First-principles data

When a Fe$_{2}$Pt(101) slab [I4/mmm, tetragonal] is calculated with r²SCAN, the vacuum work function is 4.26 eV.
When V$_{6}$Fe$_{7}$ [R$\bar{3}$m, rhombohedral] is calculated with r²SCAN, the compression modulus is 155 GPa.
We ran r²SCAN on Li$_{2}$YTa$_{2}$O$_{7}$ [I4/mmm, tetragonal] and found that its formation enthalpy is -2.96 eV/atom.
When LiGaSi [F-43m] is calculated with strained cells' stresses (r2SCAN), the longitudinal elastic modulus (AMSET input) is 143 GPa.
When delafossite LuAgO$_{2}$ is calculated with r²SCAN, the aa component of the lattice thermal conductivity tensor at 300 K (BTE with r2SCAN force constants) is 11.99 W/(m K), the lattice thermal cond. κ$_{latt}$ ∥ b (T = 300 K, r2SCAN, Boltzmann eq.) is 11.99 W/(m K), the c-axis κ$_{lat}$ at 300 K from first-principles Boltzmann transport (r²SCAN) is 14.96 W/(m K), the cutoff MFP giving half of the total lattice thermal conductivity at 300 K by the BTE with the r2SCAN meta-GGA is 59.8 nm, the lattice contribution to the thermal conductivity at 300 K (directional average, single isotope per element, r2SCAN + BTE) is 13.04 W/(m K) and the four-phonon (4ph) share of scattering among the phonons responsible for heat transport at 300 K from the Peierls–Boltzmann equation in r2SCAN is 25.2 %.
When BaPb$_{3}$Te$_{4}$ [R$\bar{3}$m, rhombohedral] (temperature: 600, bands: hse06, carriers: holes, doping: 19) is calculated with strained cells' levels (r2SCAN, without spin-orbit coupling), the hole deformation potential is 2.0 eV.
When a Nb$_{6}$RhPd(112) slab [P4/mmm, tetragonal] is calculated with r²SCAN, the vacuum work function is 4.45 eV.
When LiLa(CO$_{3}$)$_{2}$ [C2/c, monoclinic] is calculated with r2SCAN+rVV10, the net spin moment is 0.00 μ_B/atom.
We ran r2SCAN+rVV10 on GaSbS4 [P2/m] and found that its largest principal value of the lattice thermal conductivity tensor at 300 K from r²SCAN with van der Waals interactions is 8.4 W/(m K).
When RbPd5Sb3 [Cmcm] is calculated with r²SCAN, the D$_{calc}$ is 8.32 g/cc, the decomposition energy (negative if stable) is -3 meV atom⁻¹, the cohesive energy E$_{c}$ is 3.71 eV/atom and the N(E$_{F}$) is 0.38 per eV per atom.
When Mg$_{2}$HgZnSe$_{4}$ [I$\bar{4}$2m, tetragonal] is calculated with HSE06, the volume is 26.2 Å3/atom.
When Y$_{5}$GaSn$_{2}$ [I4/mcm, tetragonal] is calculated with r²SCAN, the formation enthalpy is -0.77 eV/atom.
We ran r²SCAN on Nb$_{4}$GeC$_{2}$ [Cmcm, orthorhombic] and found that its net spin moment is 0.00 μ_B/atom.
When Ba2Ti11O24 [P1] is calculated with HSE06, on the structure from r2SCAN+rVV10, of the electrons alone, at long wavelengths, the HSE06 birefringence is 0.203 and the index of refraction calculated with HSE06 is 2.189.
When a CuHg$_{2}$Te$_{3}$(010) slab [Imm2, orthorhombic] is calculated with r2SCAN+rVV10, the vacuum work function is 5.39 eV.
We ran r²SCAN on LaRuSi2 [P21/m] and found that its net spin moment is 0.00 μ_B/atom.
When a La$_{2}$ZnSb$_{4}$(110) slab [P$\bar{4}$m2, tetragonal] is calculated with r²SCAN, the surface energy γ is 0.67 J m-2.
When InSb$_{2}$Te$_{4}$ [R$\bar{3}$m, rhombohedral] is calculated with r²SCAN, the phonon-limited resistivity at 300 K along the most conductive direction (r2SCAN) is 220.74 μΩ-cm.
When a silver sulphide(110) slab [P2$_{1}$2$_{1}$2$_{1}$, orthorhombic] is calculated with r²SCAN, the surface energy γ is 0.37 J m-2.
When La2Sn2O7 [P21/c] is calculated with r2SCAN with the gap of HSE06, with independent particles, the k (film, λ = 365 nm) is 0.00 and the film refractive index at 365 nm is 2.09.
When orthorhombic magnesium germanium nitride [Pna2$_{1}$, orthorhombic] is calculated with HSE06, the a-axis lattice thermal conductivity at 300 K (BTE, HSE06) is 64.09 W/(m K), the phononic thermal conductivity κ$_{ph}$ parallel to the crystallographic b axis at 300 K from the BTE at the HSE06 level is 67.29 W/(m K), the lattice thermal cond. κ$_{latt}$ ∥ c (T = 300 K, HSE06, Boltzmann eq.) is 69.41 W/(m K), the κ-weighted median phonon MFP (HSE06, BTE, 300 K) is 293.0 nm, the HSE06-BTE average κ$_{lat}$ at 300 K with no isotope scattering is 73.82 W/(m K) and the HSE06-BTE ratio of four-phonon to total scattering for heat-conducting modes at T = 300 K is 1.9 %.
We ran r2SCAN with the gap of HSE06, with independent particles on Bi$_{2}$Mg$_{4}$O$_{9}$ [P$\bar{3}$c1, trigonal] and found that its largest principal refractive index in the long-wavelength limit is 2.09 and its effective single-oscillator energy is 6.4 eV.
We ran r²SCAN on a Sc$_{4}$OsPt$_{3}$(104) slab [P4/mmm, tetragonal] and found that its vacuum work function is 3.94 eV.
We ran r²SCAN on Mg$_{3}$CdSe$_{4}$ [Pmn2$_{1}$, orthorhombic] and found that its compression modulus is 50 GPa.